Computed values

At the r²SCAN level, a neutral La antisite on the Na site (site 2 of 2) in I6 La1 Na2 Tl1 (R3, no. 146) (30 atoms per supercell, pure elements as reference) shows a defect formation enthalpy ΔH$_{f}$ of 1.01 eV.
At the GGA-PBEsol level, a neutral In monovacancy (site 1 of 4) in a sheet of Ga1 In2 Se2 Te1 (36 atoms per supercell, pure elements as reference) shows a defect formation enthalpy ΔH$_{f}$ of 3.24 eV.